Computed values

Task: estimate the DFT (r2SCAN) result for InAgNi₄ (Cmmm).
Answer: cell volume per atom 13.0 Å³ per atom

Q: What does DFT (r2SCAN) give for SnMnSr₂O₆ (I4/m) ((001) plane strained biaxially by +2.4%, remaining dimensions unchanged)?
A: The lowest ω_opt(Γ) (< 0 if imaginary) is -72.46 cm-1.

Task: estimate the DFT (PBEsol) result for Au₄TiMg (Cmmm).
Answer: D(E) averaged from about 0.2 eV below to about 0.2 eV above EF 0.378 states/eV per atom, G_Hill 46.00 GPa, modulus of elasticity (Hill average) 125.1 GPa, ν_VRH 0.359, longitudinal acoustic velocity (polycrystalline average) 3.832 km/s and polycrystalline transverse sound velocity 1.795 km/s

Task: estimate the DFT (PBEsol) result for Ga₂CuLiSe₄ (I-42m).
Answer: reciprocal of the direction-averaged inverse hole effective mass 0.304 m_0, G_Hill 23.59 GPa, modulus of elasticity (Hill average) 61.92 GPa, second-order elastic constant C11 74.87 GPa and second-order elastic constant C12 46.85 GPa

Q: What does LAK give for Mg₂STe (R3m)?
A: The cell volume per atom is 28.2 Å³ per atom.

Q: What does r2SCAN+D3(BJ) give for 1T-NbTe₂ (P-3m1) (at 1 gigapascals)?
A: The D(E) averaged from about 0.2 eV below to about 0.2 eV above EF is 0.620 states/eV per atom and the Fermi velocity averaged over the Fermi surface is 4.641 10⁵ m/s.

Q: What does DFT (PBEsol) give for Pd2InAl (Fm-3m) (remark: doubtful: two programs disagree under PBEsol)?
A: The electron-phonon coupling parameter is 0.622.

Q: What does DFT (PBEsol) give for InCa₂SbO₆ (C2/m) (under biaxial strain of -1.6% in the (100) plane)?
A: The cell volume per atom is 12.4 Å³ per atom.

Task: estimate the hybrid DFT (HSE06) result for W6AlGe (Pm-3).
Answer: calculated energy band gap 0.00 eV

Task: estimate the DFT (PBEsol) result for Au₂ReTi₃ (P4/mmm) (remark: without LO-TO splitting).
Answer: top zone-centre optical mode 302 cm-1

Q: What does DFT (PBEsol) give for Al₄NiRhRu₂ (Pmm2) (under uniaxial strain of -3% in the [100] direction, other dimensions fixed)?
A: The electron-phonon coupling parameter is 0.094 and the electron mean free path λ (300 K) is 37.07 nm.

Q: What does SevenNet-0 (machine-learned potential) give for InGaRbCsO₄ (P2/m)?
A: The lowest ω_opt(Γ) (< 0 if imaginary) is -57.21 cm-1.

Q: What does DFT (PBEsol) give for CuSnAs (P63mc)?
A: The K0 is 61 GPa.

Q: What does hybrid DFT (HSE06) give for In₂Ru₃W (P4/mmm)?
A: The cell volume per atom is 15.8 Å³ per atom.

Q: What does DFT (LDA) give for MgSr₂S₃ (P-3m1)?
A: The cell volume per atom is 22.6 Å³ per atom.

Task: estimate the r2SCAN+D4+SOC result for GaAu₂Ca₂ (C2/m).
Answer: calculated energy band gap 0.00 eV

Q: What does B3LYP give for Sn₆STe₅ (P-3m1)?
A: The cell volume per atom is 33.1 Å³ per atom.

Q: What does hybrid DFT (HSE06) give for YLiRb₂Br₆ (Fm-3m) (at the lattice parameters of Rb₂LiYCl₆)?
A: The average nearest-neighbour interatomic distance is 2.764 Å and the average distance from the Br site to its 2 nearest neighbors is 2.600 Å.

Task: estimate the r2SCAN+SOC result for PbSnSi (P-3m1) (at the lattice parameters of SnGeSi).
Answer: D(E) averaged from about 0.2 eV below to about 0.2 eV above EF 0.301 states/eV per atom

Q: What does DFT (r2SCAN) give for PbCs₂SeSO₈ (R3m)?
A: The ΔEf is -1.57 eV atom⁻¹.

Task: estimate the DFT (PBEsol) result for BaGeF6 (R-3m).
Answer: K0 58 GPa

Task: estimate the DFT (PBEsol) result for Sr₃Ba₃As₂PBr₃ (Cm) (under biaxial strain of +1.2% in the (010) plane) (remark: without LO-TO splitting).
Answer: top zone-centre optical mode 213 cm-1

Q: What does PBEsol+DMFT give for InNi₂IrC (P4/mmm)?
A: The largest long-lived d-shell local moment in the paramagnetic state is 0.066 μ_B, the largest instantaneous d-electron local moment is 1.004 μ_B and the quasiparticle mass renormalization is 1.181.

Task: estimate the DFT (r2SCAN) result for NiIrNb₆ (Pm-3).
Answer: cell volume per atom 16.7 Å³ per atom

Task: estimate the DFT (PBEsol) result for D022 Ni₃V (I4/mmm).
Answer: D(E) averaged from about 0.4 eV below to about 0.4 eV above EF 0.825 states/eV per atom

Q: What does r2SCAN+D3(BJ)-ATM give for Sc5AlN6 (Cmmm)?
A: The reciprocal of the direction-averaged inverse hole effective mass is 0.347 m_0.

Task: estimate the HISS result for BiAgSrBa (F-43m) ((111) plane strained biaxially by +4.5%, remaining dimensions unchanged).
Answer: calculated energy band gap 0.27 eV

Task: estimate the hybrid DFT (HSE06) result for Au₂LiNaF₈ (C2/m) (under biaxial strain of +2.4% in the (001) plane).
Answer: cell volume per atom 15.3 Å³ per atom

Q: What does SevenNet-0 (machine-learned potential) give for GaKO₂ (I-42d)?
A: The second-order elastic constant C44 is 36.18 GPa, the ν_VRH is 0.315, the longitudinal acoustic velocity (polycrystalline average) is 5.058 km/s, the polycrystalline transverse sound velocity is 2.629 km/s and the θD^el is 349.1 K.

Task: estimate the r2SCAN+D3(BJ)-ATM result for ZnCdMg₂Se₄ (P-42m).
Answer: ΔEf -1.11 eV atom⁻¹

Task: estimate the hybrid DFT (HSE06) result for Ge₄S₇O (P1).
Answer: K0 21 GPa

Task: estimate the DFT (r2SCAN) result for Rh₃Ca₂Sb (R-3m) (at the lattice parameters of Ca₂Rh₃As).
Answer: D(E) averaged from about 0.2 eV below to about 0.2 eV above EF 0.488 states/eV per atom, Drude plasma energy ħω_p averaged over directions 3.791 eV, bare in-plane plasma frequency ωp,ab 3.430 eV, c-axis unscreened plasma energy 4.426 eV, bulk resistivity × MFP, directional mean 16.53 10⁻¹⁶ Ω m² and ρλ figure of merit for basal-plane transport 18.02 10⁻¹⁶ Ω m²